At the PBEsol level, Ni incorporated on the Fe sublattice in tetragonal FeMn3Y2Si4 (P-4m2, #115) (1 in 4) shows a substitution energy of -0.28 eV.
At the PBEsol level, orthorhombic As2Se5 (arsenic pentaselenide) (Fdd2, #43) shows a lattice constant a of 11.75 Å and a lattice constant b of 29.69 Å.
At the PET-OMAD-S (machine-learned potential) level, tetragonal Ca4GeTe5 (I4, #79) shows an elastic constant C44 of 16.68 GPa, a highest zone-centre vibration of the computed cell of 185.6 cm⁻¹, a Poisson's ratio (Hill average) of 0.226, a longitudinal speed of sound in a polycrystal of 3.856 km/s, a transverse speed of sound in a polycrystal of 2.295 km/s and an elastic Debye temperature of 242.4 K.
At the HSE12 level, Cr4ZnC2P (P-6m2) shows a density of states within about 0.4 eV of the Fermi level of 0.408 states/eV per atom.
At the PBEsol level, monoclinic ZnNi8Co2 (C2/m, #12) shows a density of states within about 0.4 eV of the Fermi level of 1.198 states/eV per atom, a spin polarisation near the Fermi level of -59.81 % and a largest spin moment on one atom of 1.746 μB.
At the rev-vdW-DF2 level, Ga substituting for Co in CoPtGeSi (Pmc21) (1 in 8) shows a density of states within about 0.4 eV of the Fermi level of 0.308 states/eV per atom.
According to PBEsol, the (10-10) surface of hexagonal In3Pt2Ca3 (P-62m, #189) (12.7 Å film) has a work function of 2.95 eV.
According to HISS, a (110) film of MgSc2Ir (about 9 Å thick (on the ordered crystal's own axes), with Co for the outermost Ir) has a work function of 3.62 eV.
At the PET-OMat-S (machine-learned potential) level, Sc3Zr3FeBi2 (P-62m) shows an energy of formation of -0.38 eV per atom.
At the r2SCAN level, Cd incorporated on the In sublattice in a sheet of InGeS3 (1 in 8) shows a work function of 6.53 eV.
At the DD-r2SCANH level, Te incorporated on the Ga sublattice in cubic gallium nitride (1 in 16) (remark: doubtful) shows a net spin moment of the cell of 0.000 μB and a largest spin moment on one atom of 0.000 μB.
At the LDA level, a (11-20) film of HgGeS (about 9 Å thick, with Pb for the outermost Ge) shows an ionization potential of 4.42 eV.
According to r2SCAN, monoclinic ordered Sn0.5GeSi0.5Pb (Cm, #8) has a density of 6.550 g/cm³, a mean distance to the nearest neighbour of 2.562 Å, a lattice constant a of 14.56 Å, a lattice constant b of 4.317 Å, a lattice constant c of 6.293 Å and a β of the conventional cell of 115.1 °.
According to r2SCAN, Mn incorporated on the Ti sublattice (site 2 of 2) in rhombohedral Ti3La4O12 (R-3, #148) (1 in 6) has a lattice constant a of 5.536 Å, a lattice constant c of 26.22 Å, a mean distance from the doped site to its 6 nearest neighbours of 1.923 Å and a change in volume per atom of -0.914 %.
According to PBEsol+DMFT, Fe incorporated on the Co sublattice (site 1 of 2) in tetragonal Co8TaTi3 (P-4m2, #115) (12.5% Fe) has a largest lasting moment of a d shell in the paramagnet of 0.697 μB and a largest instantaneous moment of a d shell of 1.905 μB.
According to HSE06, As incorporated on the Ge sublattice in orthorhombic MoTiSiGe (Pmm2, #25) (1 in 8) has a density of states within about 0.4 eV of the Fermi level of 0.445 states/eV per atom.